Q: What does PBEsol on HSE06 geometries give for a vacancy of N in BN [F-43m] (charge +2, spin 1/2, about Td symmetry, nucleus: B with 4 N at 1.54 to 1.61 Å, 2.39 Å from the atom with the most spin, mean of 12 alike)?
A: The isotropic ¹¹B hyperfine coupling constant is 3.58 MHz, the ¹¹B anisotropic hyperfine constant b (A∥ = a + 2b) is 0.74 MHz, the boron-11 quadrupole coupling constant (QCC) is 0.75 MHz and the N↑ − N↓ in the atom's Voronoi cell is 0.006 electrons.

Task: estimate the r²SCAN on HSE06 geometries result for B_C in 4H-SiC (4H polytype, charge 0, spin 1/2, on the quasi-cubic site of C, about C1 symmetry, nucleus: B with 4 Si at 1.92 to 1.99 Å, part of the defect and with the most spin) (remark: in a test radical the isotropic part was over 25% off the all-electron value).
Answer: isotropic ¹¹B hyperfine coupling constant 28.8 MHz and ¹¹B anisotropic hyperfine constant b (A∥ = a + 2b) 21.5 MHz

Q: What does r²SCAN on HSE06 geometries give for the B_Si-Cu_i complex in α-quartz SiO2 (charge -1, spin 1/2, about C2 symmetry, nucleus: B with 4 O at 1.43 to 1.51 Å, part of the defect, 2.65 Å from the atom with the most spin) (remark: this charge is never the stable one; in a test radical the isotropic part was over 25% off the all-electron value)?
A: The isotropic ¹¹B hyperfine coupling constant is 0.33 MHz and the ¹¹B anisotropic hyperfine constant b (A∥ = a + 2b) is 0.28 MHz.